Computed values

According to hybrid DFT (HSE06), Ge interstitial migration in HfSiO₄ (I4₁/amd, No. 141) (path: the lowest for long-range travel along one line, charge +4) (remark: depends on the cell's size; not checked against measurements) has a migration barrier of 1.19 eV.

At the hybrid DFT (HSE06) level, near-interfacial V_O in an amorphous ZrO₂/SiO₂ bilayer, both layers amorphous (4.0 Å into the amorphous ZrO2 from interface 2, at a site bonded to 3 Zr) (remark: one site in one model; a nearby site is lower; a lower state of another sort isn't counted; a lower structure may be missing; this method missed its lab check) shows a transition level above valence band of amorphous ZrO2 (+2/+1) of 2.99 eV, a transition level below conduction band of amorphous ZrO2 (+2/+1) of 2.07 eV, a transition level above valence band of amorphous SiO2 (+2/+1) of 3.52 eV and a transition level below conduction band of amorphous SiO2 (+2/+1) of 3.96 eV.